When ZrTi₅C₆ (space group C2/m) is calculated with DFT (r2SCAN), the elastic constant (C44) is 186 GPa, the elastic constant (C55) is 185 GPa, the elastic constant (C66) is 179 GPa, the elastic constant (C15) is -6.2 GPa, the elastic constant (C25) is 4.2 GPa and the elastic constant (C35) is 1.0 GPa.
When Mg₄Al₃ (space group P6/mmm) is calculated with DFT (r2SCAN) (remark: metallic, and in good metals electrons carry most of the heat), the bulk over shear modulus is 2.28, the longitudinal sound speed is 6.40 km/s, the transverse sound speed is 3.36 km/s, the mean sound speed is 3.76 km/s, the Debye temperature is 413 K and the minimum lattice thermal conductivity is 0.99 W/(m K).
When Y4Ir2Ga (space group R-3m) is calculated with DFT (r2SCAN), the electrons per atom (filled shells, Y 4d) is 2.0, the band centre from the Fermi level (filled shells, Y 4d) is -2.23 eV, the electrons per atom (filled shells, Ir 5d) is 8.1, the band centre from the Fermi level (filled shells, Ir 5d) is -2.56 eV, the electrons per atom (filled shells, Ga 4s) is 1.2 and the band centre from the Fermi level (filled shells, Ga 4s) is -6.35 eV.
We ran DFT (r2SCAN) on Sc2TiIr3 (space group P4/mmm) and found that its interband ε2 (0.5 eV) is 34, its interband ε2 (0.75 eV) is 28, its interband ε2 (1 eV) is 26, its interband ε2 (1.25 eV) is 27, its interband ε2 (1.5 eV) is 31 and its interband ε2 (2 eV) is 19.
When Cs₅PTe (space group P4/mmm) is calculated with hybrid DFT (HSE06), the calculated band gap is 0.77 eV.
When V2MoRh (space group Cmcm) is calculated with DFT (r2SCAN), the mean spins with what they induce (V) is 0.48 μB.
We ran DFT (r2SCAN) on HfGeTe (space group P4/nmm) and found that its interband ε2 (0.5 eV) is 23, its interband ε2 (0.75 eV) is 8.6, its interband ε2 (1 eV) is 4.7, its interband ε2 (1.25 eV) is 4.9, its interband ε2 (1.5 eV) is 6.3 and its interband ε2 (2 eV) is 6.9.
When Co₃PdAl₄ (space group P4/mmm) is calculated with DFT (r2SCAN), the interband ε2 (3 eV) is 9.1 and the interband ε2 (5 eV) is 8.1.
We ran DFT (r2SCAN) on La₂Pd₆Ga (space group P3̄m1) and found that its mean Bader charge (La) is 1.57 e, its mean Bader charge (Pd) is -0.59 e and its mean Bader charge (Ga) is 0.42 e.
We ran hybrid DFT (HSE06) on CaAs (space group P6̄2m) and found that its calculated least direct gap is 1.60 eV, its calculated band gap with spin-orbit coupling is 0.29 eV and its calculated least direct gap with spin-orbit coupling is 1.48 eV.
When Eu₇Au₃ (space group P6₃mc) is calculated with DFT (r2SCAN), the net magnetic moment is 5.22 μB per atom.
When Mg2Cu9In (space group R-3m) is calculated with DFT (r2SCAN), the electrons per atom (filled shells, Cu 3d) is 9.8, the band centre from the Fermi level (filled shells, Cu 3d) is -3.16 eV, the electrons per atom (filled shells, In 5s) is 1.4, the band centre from the Fermi level (filled shells, In 5s) is -5.63 eV, the electrons per atom (filled shells, In 5p) is 2.7 and the band centre from the Fermi level (filled shells, In 5p) is -3.48 eV.
When Ba₅SrZn₄ (space group P4/mmm) is calculated with DFT (r2SCAN), the shear modulus is 12.7 GPa, the Young's modulus is 30.8 GPa, the Poisson ratio is 0.22, the density is 4.41 g/cm³, the hydrostatic bulk modulus is 18.0 GPa and the universal anisotropy index is 0.04.
When HfZn₂Ge (space group P4/mmm) is calculated with DFT (r2SCAN), the quadrupole coupling size (Zn) is 14.4 MHz, the highest NQR line (Zn) is 3.84 MHz, the field gradient Vzz (Ge) is 15.2 ×10²¹ V/m², the field gradient's asymmetry (Ge) is 0.00, the quadrupole coupling size (Ge) is 71.9 MHz and the highest NQR line (Ge) is 12.0 MHz.
When MgPt₂Al₉ (space group I4₁/amd) is calculated with DFT (r2SCAN), the plasma frequency is 3.50 eV, the rms Fermi velocity is 6.03 ×10⁵ m/s, the resistivity times mean free path is 25.6 ×10⁻¹⁶ Ω m², the lowest plasma frequency is 3.16 eV, the highest plasma frequency is 3.66 eV and the resistivity times mean free path along best axis is 23.0 ×10⁻¹⁶ Ω m².
We ran r2SCAN+rVV10 on digallium pentatelluride (Ga₂Te₅) (space group Cc) and found that its mean Bader charge (Ga) is 0.69 e and its mean Bader charge (Te) is -0.27 e.
When ScTiNiSi₂ (space group C2/m) is calculated with DFT (r2SCAN) (remark: metallic, and in good metals electrons carry most of the heat), the bulk over shear modulus is 1.72, the longitudinal sound speed is 7.47 km/s, the transverse sound speed is 4.28 km/s, the mean sound speed is 4.75 km/s, the Debye temperature is 576 K and the minimum lattice thermal conductivity is 1.5 W/(m K).
When LuAsSe (space group Pnma) is calculated with DFT (r2SCAN), the reflectance (450 nm) is 32 %, the reflectance (550 nm) is 47 %, the reflectance (633 nm) is 49 % and the reflectance (650 nm) is 50 %.
When PdZn₂In (space group Cmcm) is calculated with DFT (r2SCAN), the plasma frequency is 6.87 eV, the rms Fermi velocity is 10.1 ×10⁵ m/s, the resistivity times mean free path is 11.3 ×10⁻¹⁶ Ω m², the lowest plasma frequency is 5.99 eV, the highest plasma frequency is 7.75 eV and the resistivity times mean free path along best axis is 9.90 ×10⁻¹⁶ Ω m².
We ran DFT (r2SCAN) on RhPdAl₂ (space group P4/mmm) and found that its field gradient Vzz (Al) is -0.92 ×10²¹ V/m², its field gradient's asymmetry (Al) is 0.64, its quadrupole coupling size (Al) is 3.27 MHz and its highest NQR line (Al) is 0.918 MHz.
When La6Bi2Te3Se (space group C2/m) is calculated with r2SCAN+rVV10, the electrons per atom (filled shells, La 5d) is 2.1, the electrons per atom (filled shells, La 4f) is 0.2, the band centre from the Fermi level (filled shells, La 4f) is -1.99 eV, the electrons per atom (filled shells, Bi 6s) is 1.5, the band centre from the Fermi level (filled shells, Bi 6s) is -10.94 eV and the electrons per atom (filled shells, Bi 6p) is 3.6.
We ran r2SCAN+U on Mg₃Ni₃MnO₈ (space group R3̄m) and found that its mean electron effective mass is 1.10 electron masses.
We ran r2SCAN+rVV10 on Au₂UI₈ (space group P1̄) and found that its mean Bader basin volume (Au) is 26.1 Å³, its mean Bader basin volume (U) is 20.4 Å³ and its mean Bader basin volume (I) is 43.9 Å³.
When In7RhGeO8 (space group F-43m) is calculated with r2SCAN with spin–orbit coupling, the valence spin splitting is 0.00 meV and the conduction spin splitting is 0.00 meV.
When Ba₃La₂UN₆ (space group C2/m) is calculated with DFT (r2SCAN), the electrons per atom (filled shells, U 6d) is 2.1, the band centre from the valence band top (filled shells, U 6d) is -2.37 eV, the electrons per atom (filled shells, U 5f) is 2.6, the band centre from the valence band top (filled shells, U 5f) is -1.24 eV, the electrons per atom (filled shells, N 2p) is 4.1 and the band centre from the valence band top (filled shells, N 2p) is -1.52 eV.
When GeTaF7 (space group P21) is calculated with r2SCAN+rVV10, the electrons per atom (filled shells, Ge 4s) is 1.8, the band centre from the valence band top (filled shells, Ge 4s) is -3.12 eV, the electrons per atom (filled shells, Ge 4p) is 0.8, the band centre from the valence band top (filled shells, Ge 4p) is -3.62 eV, the electrons per atom (filled shells, Ta 5d) is 2.0 and the band centre from the valence band top (filled shells, Ta 5d) is -5.06 eV.
When In₃Ga₈Sn (space group R3m) is calculated with DFT (r2SCAN), the plasma frequency is 8.51 eV, the rms Fermi velocity is 11.9 ×10⁵ m/s, the resistivity times mean free path is 8.43 ×10⁻¹⁶ Ω m², the lowest plasma frequency is 7.45 eV, the highest plasma frequency is 8.99 eV and the resistivity times mean free path along best axis is 7.69 ×10⁻¹⁶ Ω m².
When Sr₂PdPt₃Ge₄ (space group P4̄m2) is calculated with DFT (r2SCAN), the states at Fermi level with spin-orbit coupling is 0.42 per eV per atom.
When KNa₂H₃ (space group P3̄m1) is calculated with hybrid DFT (HSE06), the calculated least direct gap is 4.57 eV and the calculated band gap with spin-orbit coupling is 4.54 eV.
We ran DFT (r2SCAN) on FeIr₃ (space group Pmmn) and found that its states at Fermi level with spin-orbit coupling is 0.73 per eV per atom and its cohesive energy with spin-orbit coupling is 6.01 eV/atom.
When Ag₂BO₂F (space group Cmcm) is calculated with hybrid DFT (HSE06), the calculated least direct gap is 2.69 eV and the calculated band gap with spin-orbit coupling is 2.68 eV.
We ran DFT (r2SCAN) on SrMg₂GaSi (space group I4mm) and found that its resistivity times mean free path along worst axis is 38.9 ×10⁻¹⁶ Ω m².